Computed values

Formula & System & Method & Remark & Result \\
\hline
exchange reaction InCl3(g) + SiH(CH3)3(g) → InHCl2(g) + SiCl(CH3)3(g) & - & PW6B95-D3(BJ)//ωB97X-D3(BJ) & not checked against measurements & Δ_rH(298 K) -24.7 kJ mol⁻¹ \\
gas-phase oxidative addition Ru(PhEt) + PH3 → RuH(PhEt)(PH2) & PhEt: ethylbenzene & ωB97M-V//ωB97X-D3(BJ) (ωB97X-V for some structures) & this method missed its lab check on transition metals' reaction enthalpies & Δ_rH(298 K) -205.6 kJ mol⁻¹; free enthalpy of reaction Δ_rG at 100 °C and 1 bar -142.8 kJ mol⁻¹; free enthalpy of reaction Δ_rG at 200 °C and 1 bar -125.7 kJ mol⁻¹; free enthalpy of reaction Δ_rG at 300 °C and 1 bar -108.7 kJ mol⁻¹; free enthalpy of reaction Δ_rG at 400 °C and 1 bar -91.9 kJ mol⁻¹ \\
gas-phase oxidative addition of Si2H6 to the rhodium complex Rh(hfac)(CO), yielding Rh(SiH3)2(hfac)(CO) & hfac: hexafluoroacetylacetonate & r²SCAN-D4//ωB97X-D3(BJ) & the same calculation in ωB97M-V missed its lab check on transition metals' reaction enthalpies; the bond is only partly broken in the product & Δ_rH(298 K) -228.7 kJ mol⁻¹ \\
gas-phase ligand transfer Hf(N(CH3)2)4 + SiH(CH3)3 -> HfH(N(CH3)2)3 + Si(CH3)3(N(CH3)2) & - & r²SCAN-D4//ωB97X-D3(BJ) & not checked against measurements & Δ_rH(298 K) 40.6 kJ mol⁻¹ \\
the gas-phase insertion Pt(CH3)3Cp + SiHCl → Pt(SiHClCH3)(CH3)2Cp & - & PBE0-D3(BJ)//ωB97X-D3(BJ) & the same calculation in ωB97M-V missed its lab check on transition metals' reaction enthalpies & Δ_rH(298 K) -347.6 kJ mol⁻¹ \\
gas-phase ligand exchange MoO2(acac)2 + SiH(CH3)3 → MoH(O)2(acac) + Si(CH3)3(OC(CH3)(CHC(CH3)(O))) & acac: acetylacetonate & PW6B95-D3(BJ)//ωB97X-D3(BJ) & not checked against measurements & Δ_rH(298 K) 63.8 kJ mol⁻¹ \\
gas-phase abstraction SiH(N(CH3)2)3 + Cl → SiH(N(CH2)(CH3))(N(CH3)2)2 + HCl & - & r²SCAN-D4//ωB97X-D3(BJ) & - & Δ_rH(298 K) -66.1 kJ mol⁻¹ \\
VCl4 + SiH4 → V(SiH3)Cl3 + HCl (silylation, gas phase) & - & ωB97M-V//ωB97X-D3(BJ) & not checked against measurements & Δ_rH(298 K) 92.5 kJ mol⁻¹; free enthalpy of reaction Δ_rG at 100 °C and 1 bar 84.7 kJ mol⁻¹; free enthalpy of reaction Δ_rG at 200 °C and 1 bar 82.9 kJ mol⁻¹; free enthalpy of reaction Δ_rG at 300 °C and 1 bar 80.9 kJ mol⁻¹; free enthalpy of reaction Δ_rG at 400 °C and 1 bar 78.9 kJ mol⁻¹ \\